First-principles data

We ran r2SCAN+rVV10 on a free-standing (101) film of 5 cation layers cut from tetragonal (P42/nmc) Hf0.5Zr0.5O2 (indexed on a 3.6 × 3.6 × 5.2 Å cell, Hf and Zr in alternate planes, with 3 NH3 taken up on each face per 45 Å² cell) (remark: not checked against measurements; it may have no barrier to the lower form; some molecules are loosely bound and turn easily; sensitive to the arrangement of H; only metastable) and found that its mean bond length in cation plane 1 from the higher-E_vac surface is 2.133 Å, its mean bond length in cation plane 2 from the higher-E_vac surface is 2.127 Å, its mean bond length in cation plane 3 from the higher-E_vac surface is 2.140 Å, its mean bond length in cation plane 4 from the higher-E_vac surface is 2.127 Å and its mean bond length in cation plane 5 from the higher-E_vac surface is 2.131 Å.